Simulation summary

polar orthorhombic (Pca21) Hf0.5Zr0.5O2 with Be on 9.38% of the cation sites and compensating vacancies on 4.69% of the O sites, stress-free, one quasi-random Zr15Hf14Be3O61 cell, single domain, axis 1 the long one and 3 along the polarization as counted from fluorite
functional: HSE06
remark: not checked against measurements
elastic tensor component C$_{11}$: 317 GPa
elastic tensor component C$_{22}$: 338 GPa
elastic tensor component C$_{33}$: 354 GPa
elastic tensor component C$_{23}$: 119 GPa
elastic tensor component C$_{13}$: 108 GPa
elastic tensor component C$_{12}$: 126 GPa

polar orthorhombic (Pca21) HfO2 with Pb on 6.25% of the cation sites and compensating vacancies on 3.12% of the O sites, stress-free, one quasi-random Hf30Pb2O62 cell, single domain, axis 1 the long one and 3 along the polarization as counted from fluorite
functional: LDA
remark: not checked against measurements
elastic tensor component C$_{11}$: 379 GPa
elastic tensor component C$_{22}$: 354 GPa
elastic tensor component C$_{33}$: 352 GPa
elastic tensor component C$_{23}$: 119 GPa
elastic tensor component C$_{13}$: 114 GPa
elastic tensor component C$_{12}$: 141 GPa

lanthanum-doped wurtzite Al$_{0.75}$Sc$_{0.25}$N (16.7% of cation sites), (0001) film at -1% biaxial strain, one quasi-random Al28Sc12La8N48 cell, single domain
functional: r2SCAN
remark: not checked against measurements
elastic tensor component C$_{11}$: 223 GPa
elastic tensor component C$_{12}$: 131 GPa
elastic tensor component C$_{13}$: 114 GPa
elastic tensor component C$_{33}$: 230 GPa
elastic tensor component C$_{44}$: 61 GPa

Y-doped polar orthorhombic HfO$_2$ (Pca2₁) with Y on 6.25% of cation sites and charge-compensating vacancies on 1.56% of O sites, (001) film at +2% biaxial strain, one quasi-random Hf30Y2O63 cell, single domain, axis 1 the long one and 3 along the polarization as counted from fluorite
functional: PBEsol
remark: not checked against measurements
elastic tensor component C$_{11}$: 253 GPa
elastic tensor component C$_{22}$: 352 GPa
elastic tensor component C$_{33}$: 341 GPa
elastic tensor component C$_{23}$: 107 GPa
elastic tensor component C$_{13}$: 76 GPa
elastic tensor component C$_{12}$: 82 GPa

polar orthorhombic (Pca21) Hf0.25Zr0.75O2 with uncompensated vacancies on 3.12% of the O sites, stress-free, one quasi-random Zr24Hf8O62 cell, single domain, axis 1 the long one and 3 along the polarization as counted from fluorite
functional: LDA
remark: not checked against measurements
elastic tensor component C$_{11}$: 397 GPa
elastic tensor component C$_{22}$: 380 GPa
elastic tensor component C$_{33}$: 336 GPa
elastic tensor component C$_{23}$: 125 GPa
elastic tensor component C$_{13}$: 126 GPa
elastic tensor component C$_{12}$: 168 GPa

Gd-doped polar orthorhombic HfO$_2$ (Pca2₁) with Gd on 12.5% of cation sites and charge-compensating vacancies on 3.12% of O sites, (111) film at -2% biaxial strain, one quasi-random Hf28Gd4O62 cell, single domain, axis 1 the long one and 3 along the polarization as counted from fluorite
functional: r2SCAN
remark: not checked against measurements
elastic tensor component C$_{11}$: 376 GPa
elastic tensor component C$_{22}$: 397 GPa
elastic tensor component C$_{33}$: 400 GPa
elastic tensor component C$_{23}$: 143 GPa
elastic tensor component C$_{13}$: 134 GPa
elastic tensor component C$_{12}$: 159 GPa

Ba-doped polar orthorhombic HfO$_2$ (Pca2₁) with Ba on 3.12% of cation sites and charge-compensating vacancies on 1.56% of O sites, (001) film at -1% biaxial strain, one quasi-random Hf31BaO63 cell, single domain, axis 1 the long one and 3 along the polarization as counted from fluorite
functional: PBEsol
remark: not checked against measurements
elastic tensor component C$_{11}$: 405 GPa
elastic tensor component C$_{22}$: 366 GPa
elastic tensor component C$_{33}$: 378 GPa
elastic tensor component C$_{23}$: 128 GPa
elastic tensor component C$_{13}$: 125 GPa
elastic tensor component C$_{12}$: 163 GPa

wurtzite AlN with germanium substituted on 12.5% of cation sites and a compensating cation-vacancy concentration of 4.17% of cation sites, stress-free, one quasi-random Al40Ge6N48 cell, single domain
functional: r2SCAN
remark: not checked against measurements
elastic tensor component C$_{11}$: 372 GPa
elastic tensor component C$_{12}$: 125 GPa
elastic tensor component C$_{13}$: 95 GPa
elastic tensor component C$_{33}$: 355 GPa
elastic tensor component C$_{44}$: 112 GPa

Ca-Ti co-doped wurtzite Al$_{0.67}$Sc$_{0.33}$N with 4.17% Ca and 4.17% Ti on the cation sites, stress-free, one quasi-random Al28Sc16Ti2Ca2N48 cell, single domain
functional: r2SCAN
remark: not checked against measurements
elastic tensor component C$_{11}$: 287 GPa
elastic tensor component C$_{12}$: 145 GPa
elastic tensor component C$_{13}$: 130 GPa
elastic tensor component C$_{33}$: 195 GPa
elastic tensor component C$_{44}$: 96 GPa

polar orthorhombic (Pca21) HfO2, (011) film at +3% biaxial strain, single domain, axis 1 the long one and 3 along the polarization as counted from fluorite
functional: r2SCAN+rVV10
remark: not checked against measurements
elastic tensor component C$_{11}$: 185 GPa
elastic tensor component C$_{22}$: 362 GPa
elastic tensor component C$_{33}$: 361 GPa
elastic tensor component C$_{23}$: 101 GPa
elastic tensor component C$_{13}$: 28 GPa
elastic tensor component C$_{12}$: 65 GPa

Ti-doped polar orthorhombic HfO$_2$ (Pca2₁) with Ti on 12.5% of cation sites, (111) film at -2% biaxial strain, one quasi-random Hf28Ti4O64 cell, single domain, axis 1 the long one and 3 along the polarization as counted from fluorite
functional: r2SCAN
remark: not checked against measurements
elastic tensor component C$_{11}$: 409 GPa
elastic tensor component C$_{22}$: 423 GPa
elastic tensor component C$_{33}$: 408 GPa
elastic tensor component C$_{23}$: 137 GPa
elastic tensor component C$_{13}$: 118 GPa
elastic tensor component C$_{12}$: 161 GPa

polar orthorhombic (Pca21) Hf0.5Zr0.5O2 with V on 12.5% of the cation sites and N on 6.25% of the anion sites, stress-free, one quasi-random Hf14Zr14V4O60N4 cell, single domain, axis 1 the long one and 3 along the polarization as counted from fluorite
functional: r2SCAN
remark: not checked against measurements; the polar phase is strongly distorted
elastic tensor component C$_{11}$: 235 GPa
elastic tensor component C$_{22}$: 372 GPa
elastic tensor component C$_{33}$: 351 GPa
elastic tensor component C$_{23}$: 132 GPa
elastic tensor component C$_{13}$: 61 GPa
elastic tensor component C$_{12}$: 110 GPa

Dy-doped polar orthorhombic Hf$_{0.5}$Zr$_{0.5}$O$_2$ (Pca2₁) with Dy on 18.8% of cation sites and charge-compensating vacancies on 4.69% of O sites, stress-free, one quasi-random Hf13Zr13Dy6O61 cell, single domain, axis 1 the long one and 3 along the polarization as counted from fluorite
functional: HSE06
remark: not checked against measurements; the polar phase is strongly distorted; a more distorted form of the stress-free polar phase is lower
elastic tensor component C$_{11}$: 314 GPa
elastic tensor component C$_{22}$: 378 GPa
elastic tensor component C$_{33}$: 372 GPa
elastic tensor component C$_{23}$: 129 GPa
elastic tensor component C$_{13}$: 97 GPa
elastic tensor component C$_{12}$: 126 GPa

polar orthorhombic ZrO$_2$ containing Ge on 6.25% of cation sites and uncompensated V_O on 1.56% of O sites, stress-free, one quasi-random Zr30Ge2O63 cell, single domain, axis 1 the long one and 3 along the polarization as counted from fluorite
functional: PBEsol
remark: not checked against measurements
elastic tensor component C$_{11}$: 323 GPa
elastic tensor component C$_{22}$: 346 GPa
elastic tensor component C$_{33}$: 340 GPa
elastic tensor component C$_{23}$: 117 GPa
elastic tensor component C$_{13}$: 99 GPa
elastic tensor component C$_{12}$: 126 GPa

Si-doped polar orthorhombic ZrO$_2$ (Pca2₁) with Si on 6.25% of cation sites, (001) film at -2% biaxial strain, one quasi-random Zr30Si2O64 cell, single domain, axis 1 the long one and 3 along the polarization as counted from fluorite
functional: r2SCAN
remark: not checked against measurements
elastic tensor component C$_{11}$: 351 GPa
elastic tensor component C$_{22}$: 389 GPa
elastic tensor component C$_{33}$: 410 GPa
elastic tensor component C$_{23}$: 144 GPa
elastic tensor component C$_{13}$: 116 GPa
elastic tensor component C$_{12}$: 155 GPa

wurtzite AlN doped with B (25% of all cation sites), with the dopants restricted to alternating c-planes, stress-free, Al36B12N48 cell, single domain
functional: r2SCAN+rVV10
remark: not checked against measurements
elastic tensor component C$_{11}$: 397 GPa
elastic tensor component C$_{12}$: 136 GPa
elastic tensor component C$_{13}$: 121 GPa
elastic tensor component C$_{33}$: 431 GPa
elastic tensor component C$_{44}$: 131 GPa

scandium-doped wurtzite AlN (27.1% of cation sites), (0001) film at 0% biaxial strain, one quasi-random Al35Sc13N48 cell, single domain
functional: r2SCAN
remark: not checked against measurements
elastic tensor component C$_{11}$: 326 GPa
elastic tensor component C$_{12}$: 145 GPa
elastic tensor component C$_{13}$: 129 GPa
elastic tensor component C$_{33}$: 244 GPa
elastic tensor component C$_{44}$: 104 GPa

Si-doped polar orthorhombic ZrO$_2$ (Pca2₁) with Si on 6.25% of cation sites, stress-free, one quasi-random Zr30Si2O64 cell, single domain, axis 1 the long one and 3 along the polarization as counted from fluorite
functional: PBEsol
remark: not checked against measurements
elastic tensor component C$_{11}$: 294 GPa
elastic tensor component C$_{22}$: 351 GPa
elastic tensor component C$_{33}$: 361 GPa
elastic tensor component C$_{23}$: 125 GPa
elastic tensor component C$_{13}$: 97 GPa
elastic tensor component C$_{12}$: 115 GPa

calcium-doped wurtzite ZnS (16.7% of cation sites), stress-free, one quasi-random Zn40Ca8S48 cell, single domain
functional: HSE06
remark: not checked against measurements
elastic tensor component C$_{11}$: 98 GPa
elastic tensor component C$_{12}$: 53 GPa
elastic tensor component C$_{13}$: 46 GPa
elastic tensor component C$_{33}$: 92 GPa
elastic tensor component C$_{44}$: 22 GPa

wurtzite GaN with Mg on 8.33% of the cation sites and Ti on 8.33% of the cation sites, (0001) film at 0% biaxial strain, one quasi-random Ga40Mg4Ti4N48 cell, single domain
functional: r2SCAN+rVV10
remark: not checked against measurements
elastic tensor component C$_{11}$: 332 GPa
elastic tensor component C$_{12}$: 136 GPa
elastic tensor component C$_{13}$: 105 GPa
elastic tensor component C$_{33}$: 341 GPa
elastic tensor component C$_{44}$: 88 GPa

polar orthorhombic (Pca21) ZrO$_2$ with Sc on 3.12% of the cation sites and Ta on 3.12% of the cation sites, stress-free, one quasi-random Zr30ScTaO64 cell, single domain, axis 1 the long one and 3 along the polarization as counted from fluorite
functional: HSE06
remark: not checked against measurements
elastic tensor component C$_{11}$: 346 GPa
elastic tensor component C$_{22}$: 402 GPa
elastic tensor component C$_{33}$: 395 GPa
elastic tensor component C$_{23}$: 129 GPa
elastic tensor component C$_{13}$: 97 GPa
elastic tensor component C$_{12}$: 131 GPa

Li-P co-doped wurtzite GaN with 12.5% Li and 12.5% P on the cation sites, stress-free, one quasi-random Ga36Li6P6N48 cell, single domain
functional: HSE06
remark: not checked against measurements
elastic tensor component C$_{11}$: 288 GPa
elastic tensor component C$_{12}$: 102 GPa
elastic tensor component C$_{13}$: 79 GPa
elastic tensor component C$_{33}$: 297 GPa
elastic tensor component C$_{44}$: 84 GPa

wurtzite Al0.67Sc0.33N with Ga on 16.7% of the cation sites, (0001) film at -1% biaxial strain, one quasi-random Al24Sc16Ga8N48 cell, single domain
functional: LDA
remark: not checked against measurements
elastic tensor component C$_{11}$: 312 GPa
elastic tensor component C$_{12}$: 162 GPa
elastic tensor component C$_{13}$: 141 GPa
elastic tensor component C$_{33}$: 228 GPa
elastic tensor component C$_{44}$: 87 GPa

Sr-Ge co-doped wurtzite GaN with 8.33% Sr and 8.33% Ge on the cation sites, stress-free, one quasi-random Ga40Sr4Ge4N48 cell, single domain
functional: r2SCAN
remark: not checked against measurements
elastic tensor component C$_{11}$: 298 GPa
elastic tensor component C$_{12}$: 118 GPa
elastic tensor component C$_{13}$: 97 GPa
elastic tensor component C$_{33}$: 321 GPa
elastic tensor component C$_{44}$: 80 GPa